DFT results

When an O atom (bonded to H and C, and to 2 Mo of the surface) of intact adsorbed EtOH on uncovered (110) face of molybdenum (areal coverage of 0.89 per square nanometer) is calculated with r2SCAN on r2SCAN+rVV10 geometries, the Bader charge on O in the ground state is -1.26 e, the atoms-in-molecules (AIM) charge on O with the core vacancy present and its charge counted is -0.91 e and the increase in the adsorbate's Bader electron population with the core hole (an overestimate of the charge transfer) is 0.56.
When missing oxygen atom in the amorphous InGaZnO₄ network (sample #5, 168 atoms) is calculated with DD-PBE0 + transition-state theory with r2SCAN prefactors (remark: a learned potential made the glass; not checked against measurements; corrected for the glass's own relaxation), the log10 of the effective defect diffusivity in cm²/s at 100 °C, Fermi level at the conduction band minimum, including trapping at charge 0 is -23.0, the log10 of the effective defect diffusivity in cm²/s at 200 °C, Fermi level at the conduction band minimum, including trapping at charge 0 is -18.3, the log10 of the effective defect diffusivity in cm²/s at 300 °C, Fermi level at the conduction band minimum, including trapping at charge 0 is -15.2 and the log10 of the effective defect diffusivity in cm²/s at 400 °C, Fermi level at the conduction band minimum, including trapping at charge 0 is -13.0.
We ran r2SCAN+rVV10//rev-vdW-DF2 on the surface reaction SiClOCH(CH₂N(CH₃)₂)(CH₃)(ads) → dmap(ads) + SiCl(ads) on Ni/Si-terminated NiSi(111) (dmap: 1-dimethylamino-2-propoxide) (remark: the same calculation in rev-vdW-DF2 missed its lab check; the saddle has no imaginary mode on a rigid slab; the barrier may be too low, as DFT didn't follow the whole path) and found that its activation energy from the adsorbed reactant is 0.22 eV.
When polar orthorhombic (space group No. 29) HfO₂ co-substituted with La (12.5% of cation sites) and Ti (6.25% of cation sites) plus compensating O-site vacancies (3.12% of O sites) (zero external stress, single Hf₂₆La₄Ti₂O₆₂ SQS cell, concerted ferroelectric switching by O migration across the cation layers via Pbcm) is calculated with PBEsol (remark: not checked against measurements; the polar phase is strongly distorted; includes an atom's hop to another site), the energy barrier for polarization reversal is 214.9 meV per formula unit, the relative energy of the reversed state (initial state = 0, dopants not redistributed) is 83.1 meV per formula unit and the ½ΔP on switching, c-axis component is 80.7 μC/cm2.